Computed values

formula  space group  system  theory  remark  result  expt.
HoEuPd<sub>3</sub>Ga<sub>5</sub>  Cmc2<sub>1</sub>  -  PBE+U  -  ΔH<sub>f</sub> -0.7 eV atom⁻¹  -
YAl5N6  P-3m1  at 8 GPa  PBE0@PBE  -  theoretical min. direct gap 3.125 eV  -
KBO<sub>2</sub>  Fd-3m  -  PBEsol  -  ΔH<sub>f</sub> -2.1 eV atom⁻¹  KBO2 (R-3c): formation enthalpy = -994.96 kJ/mol (298 K)
Ga<sub>3</sub>As<sub>2</sub>Sb  Imm2  biaxially strained by -3% in the (100) plane  r2SCAN  without LO-TO splitting  highest-frequency Γ mode without LO–TO splitting 283 1/cm  -